CuCdGaS3 in Cm, (010) surface, 7.7 Å film by PET-OMat-S (machine-learned potential) → E_surf 0.33 J/m^2
Cu5Ge(100) slab in C2/m, 7.6 Å film by HSE12s (remark: doubtful: it includes the strain energy of another functional's geometry) → E_surf 1.26 J/m^2
AlGaTe3(010) slab in Cc, 18.9 Å film by HSE → E_surf 0.32 J/m^2
BiAs3Se6(010) slab in P2_1/m, 7.7 Å film by PET-OMAD-S (machine-learned potential) → E_surf 0.29 J/m^2
Na6OTe2 in P-3m1, (10-10) surface, 17.6 Å film by MS0 (remark: doubtful: it includes the strain energy of another functional's geometry) → E_surf 0.40 J/m^2
ordered Cd0.25Zn0.75Te(11-20) slab in R3m, 10.9 Å film by r²SCAN → E_surf 0.27 J/m^2
TiLiCsF6(11-20) slab in P312, 10.6 Å film by MS-B86bl (remark: doubtful: it includes the strain energy of another functional's geometry) → E_surf 0.37 J/m^2
Mo3ZrHf2N6(10-10) slab in P-62m, 8.8 Å film by PET-OMat-S (machine-learned potential) → E_surf 1.87 J/m^2
ordered Hg0.5Zn0.5Te(100) slab in Pmn2_1, 4.4 Å film by HSE → E_surf 0.14 J/m^2
SnPdAuAg(11-20) slab in P3m1, 4.6 Å film by r²SCAN → E_surf 0.79 J/m^2
NiAs-type barium oxide(10-10) slab in P6_3/mmc, 6.5 Å film by mBEEF (remark: doubtful: it includes the strain energy of another functional's geometry) → E_surf 0.55 J/m^2
PtFeSc2(110) slab in P4/mmm, 6.7 Å film by HSE (remark: doubtful: it includes the strain energy of another functional's geometry) → E_surf 0.98 J/m^2
MnScCsBr6(11-20) slab in P312, 6.8 Å film by r²SCAN+rVV10 (remark: doubtful: it includes the strain energy of another functional's geometry) → E_surf 0.19 J/m^2
AuCuSi in F-43m, (110) surface, 10.1 Å film by vdW-DF3-opt1 → E_surf 1.10 J/m^2
Mn2NbHf(110) slab in P4/mmm, 4.3 Å film by GGA-PBEsol → E_surf 2.41 J/m^2
ZnAuCaSr(010) slab in Amm2, 4.3 Å film by PBEsol+D3 (remark: doubtful: it includes the strain energy of another functional's geometry) → E_surf 0.92 J/m^2
Ga4Ru5Mn(110) slab in P4/mmm, 8.4 Å film by WC (remark: doubtful: it includes the strain energy of another functional's geometry) → E_surf 2.18 J/m^2
PdCo3Fe4(110) slab in I4_1/amd, 10.2 Å film by r²SCAN → E_surf 2.21 J/m^2
CdPb3Te4(11-20) slab in R-3m, 11.2 Å film by GGA-PBEsol → E_surf 0.38 J/m^2
MoV3(001) slab in Cmcm, 4.3 Å film by r²SCAN+D3(BJ) → E_surf 3.29 J/m^2
In3Sc2(100) slab in P4/m, 10.6 Å film by HSE (remark: doubtful: it includes the strain energy of another functional's geometry) → E_surf 1.07 J/m^2
CoBaF6(11-20) slab in R-3m, 3.6 Å film by r²SCAN+rVV10 → E_surf 0.42 J/m^2
Ni2FeMn(11-20) slab in R3m, 3.7 Å film by MEAM (force field) → E_surf 1.93 J/m^2
ZrTi6Sb6 in P6/mmm, (10-11) surface, 8.6 Å film by PET-MAD-S 1.6 (machine-learned potential) → E_surf 1.12 J/m^2